First-principles data

Within r²SCAN, Ag2Li(0001) surface (P-3m1, #164) (t_film = 6.9 Å) is found to have a density of states within about 0.2 eV of the Fermi energy of 0.301 states/eV per atom.
Within SCAN, Ga3Li (Pm-3m, #221) is found to have a density of states within about 0.2 eV of the Fermi energy of 0.310 states/eV per atom and a Fermi velocity averaged over the Fermi surface of 13.51 10⁵ m/s.